DFT results

LaLuYO$_{3}$(OH)Se (R$\bar{3}$m)
functional: optB86b-vdW
E$_{form}$: -3.0 eV per atom

Ag$_{8}$Mn$_{7}$PoF$_{48}$ (P1)
functional: r2SCAN
cell volume per atom: 13 Å³/atom

HgF$_{2}$ (P$\bar{3}$m1), (0001) facet
functional: r²SCAN+D4
surface energy per unit area: 0.1 J m-2

Fe6O7 (P1)
functional: r²SCAN+U+rVV10
cell volume per atom: 11 Å³/atom

LiMg$_{2}$InTe$_{4}$ (Pmn2$_{1}$), (110) facet
functional: r²SCAN+rVV10
ionization potential: 5.9 eV

AcNbO$_{4}$ (P2$_{1}$/c), (100) facet
functional: r²SCAN+rVV10
surface energy per unit area: 0.8 J m-2

Cu$_{2}$Te$_{3}$ (Pmma)
functional: r2SCAN
net magnetic moment μ: 0.0 μB/atom

Zr13Hg6N8 (R-3m), (0001) surface
functional: r2SCAN
work function: 4.5 eV

Zr2InCBi (P-3m1)
functional: r²SCAN+rVV10
ρ$_{calc}$: 8.06 g/cm³
ΔE vs. competing phases: 30 meV atom⁻¹
energy of cohesion: 5.64 eV per atom
N(E$_{F}$): 0.36 per eV per atom

ZnInGaS$_{4}$ (I$\bar{4}$)
functional: HSE06
calculated E$_{g}$^dir: 3.02 eV
calculated band gap with SOC: 2.99 eV

SnMo$_{2}$O$_{8}$ (P$\bar{3}$m1)
functional: r2SCAN
cell volume per atom: 16 Å³/atom

ScNi$_{3}$ (P$\bar{4}$m2)
functional: r2SCAN
E$_{form}$: -0.4 eV per atom

RaSiN$_{2}$ (Cmce), (010) facet
functional: r²SCAN+rVV10
χ (semilocal DFT): -1.71 eV
depth of the valence band maximum below the vacuum level in semilocal DFT: 1.56 eV

PbSnTe$_{2}$ (R$\bar{3}$m)
functional: HSE06
calculated VBM–CBM gap: 0.7 eV

BiTh2TaO8 (I-42m)
functional: r2SCAN
E$_{form}$: -3.2 eV per atom

MgAl2O4 spinel (Fd-3m)
functional: DD-r²SCANH
calculated VBM–CBM gap: 9.3 eV